First-principles data

Crystal & Symmetry & Theory & Fermi-level DOS projected onto Ag 4d orbitals (per eV per Ag atom) & Fermi-level DOS projected onto Al 3p orbitals (per eV per Al atom) & Fermi-level DOS projected onto Sn 5s orbitals (per eV per Sn atom) & Fermi-level DOS projected onto Sn 5p orbitals (per eV per Sn atom) \\
\hline
SnAlAg14 & Amm2, No. 38 & DFT-r2SCAN & 0.037 & 0.39 & 0.094 & 0.39 \\